DFT results

## niobium vanadium carbide (Nb4V2C3), film, in (10-10) orientation,, thickness ≈ 9 Å, indexed as {11-20} in the underlying hexagonal cell, W substituted for the outermost Nb
PBEsol results
total magnetic moment per atom: 0.11 μB per atom

## blue gold (AuIn2), point defect Cr(Au), sublattice concentration 1/8
MS1 results
density of states N(E) averaged over approximately EF ± 0.4 eV: 0.345 states/eV per atom
spin polarization ratio near the Fermi energy: -6.40 %
total spin moment per cell: 4.442 μ_B
maximum spin magnetic moment on a single atom: 3.791 μ_B

## Cu4ZnCdGe2S4Te4 in P1
r2SCAN results
strong optical absorption onset E_onset at 10 μm⁻¹: 1.346 eV
R(589 nm): 28.79 %
RI at 589 nm: 3.047
k at 589 nm: 0.860
RI at 193 nm: 1.961
k at 193 nm: 2.022

## CsCl-type CaPd, (110) facet, 9.8 Å thick film
HISS results
electron work function: 3.01 eV

## manganese nickel phosphide (MnNi5P) in P4/mmm, neutral point defect Ni(i), supercell of 28 atoms
PBEsol+DMFT results
max. long-lived d moment (PM state): 3.701 μ_B
largest instantaneous d-shell moment m_inst: 3.828 μ_B

## intermetallic FeCo4Ni in P3m1, (11-20) facet, 4.9 Å thick film
PBEsol results
electron work function: 4.49 eV

## intermetallic Lu5Tl3 in P63/mcm, neutral point defect O(i), 32-atom host supercell, Tl-rich regime
HSE06 results
remark: doubtful: it includes the strain energy of another functional's geometry
energy of formation: -5.46 eV

## intermetallic WMoIrAg, film, in (001) orientation,, thickness ≈ 10 Å, indices referred to the ordered cell, Ru substituted for the outermost Mo
TM results
electron work function: 4.83 eV

## hafnium selenide (Hf3Se) in Cmcm, (010) facet, 10.2 Å thick film
AM05 results
remark: doubtful: it includes the strain energy of another functional's geometry
specific surface energy: 2.25 J/m²

## intermetallic Ba8Cu5AuZn2 in Fmm2
PBEsol results
density of states N(E) averaged over approximately EF ± 0.4 eV: 0.766 states/eV per atom
ΔE_mix vs. Pmm2 Ba4Au3Zn and Pmm2 Ba4Cu3Zn: 0.217 meV atom⁻¹

## Cu3VSe3S in R3m
AM05 results
conduction-band effective mass: 1.53 m₀

## FePtNi2 in I4/mmm, neutral Ni vacancy (site 2 of 2), 48-atom cell, from the pure elements
MACE-MPA-0 (machine-learned potential) results
energy of formation: 1.54 eV

## intermetallic FeCo3Al4 in P4/mmm, point defect Pd(Co) (site 2 of 2), sublattice concentration 1/12
PBEsol results
density of states N(E) averaged over approximately EF ± 0.4 eV: 0.621 states/eV per atom
spin polarization ratio near the Fermi energy: -9.73 %
maximum spin magnetic moment on a single atom: 0.302 μ_B

## Zr3Si5C8 in P3m1, point defect B(C) (site 5 of 8), sublattice concentration 1/24
HSEsol results
theoretical widest DOS gap near the Fermi level EF: 1.239 eV
theoretical E_LUMO − E_HOMO: 1.239 eV
total spin moment per cell: 1 μ_B
maximum spin magnetic moment on a single atom: 0.332 μ_B

## AgPbSeF in P4/nmm, (100) facet, 6.1 Å thick film
HSE06 results
average distance from each atom to its closest neighbor: 2.532 Å
slab thickness between the outermost nuclei: 4.276 Å
smallest interatomic separation: 2.272 Å

## titanium tantalum niobium carbide (TiTaNb2C3) in R3m, (11-20) facet, 4.7 Å thick film
PBEsol results
electron work function: 3.81 eV

## intermetallic MnFe2Co2Ni7 in P4/mmm
r2SCAN results
density of states N(E) averaged over approximately EF ± 0.4 eV: 0.601 states/eV per atom
spin polarization ratio near the Fermi energy: -51.94 %
maximum spin magnetic moment on a single atom: 3.622 μ_B

## B1 TaC, point defect Ge(C), sublattice concentration 1/27
optPBE-vdW results
ΔE_sub: 4.19 eV

## intermetallic IrRh in Pmmn, (110) facet, 8.8 Å thick film
r2SCAN results
density of states N(E) averaged over approximately EF ± 0.2 eV: 1.230 states/eV per atom

## chalcopyrite MgGeP2, point defect Ag(Mg), Ag doping level: 6.25%
vdW-DF2 results
remark: doubtful: the moment doesn't fit the electron count, so bands are partly filled on this k-mesh
total spin moment per cell: 0.745 μ_B
maximum spin magnetic moment on a single atom: 0.094 μ_B

## intermetallic WCo2Al in P4/mmm, (110) facet, 9.6 Å thick film
SOGGA results
density of states N(E) averaged over approximately EF ± 0.2 eV: 0.793 states/eV per atom

## NaSr3Sb2H in Immm, (010) facet, 12.2 Å thick film
HISS+SOC results
valence band maximum below the vacuum level: 2.73 eV

## intermetallic LaSc2Ga2 in I4/mmm, (100) facet, 8.8 Å thick film
PBEsol results
electron work function: 3.22 eV

## Cu3Au-type CrPt3
PET-OMat-S (machine-learned potential) results
enthalpy of formation: -0.26 eV/atom